Cl [Cmce] by r²SCAN+rVV10 → ΔE_f -0.21 eV atom⁻¹
ErPd₂Si [Pnma] by PBE → ΔE_f -0.99 eV atom⁻¹
CaAlSiH [P3m1] by r²SCAN → ion-clamped dielectric constant (r²SCAN) 12.22
NdMn₆Sn₆ [Immm] by r²SCAN → ΔE_f -0.20 eV atom⁻¹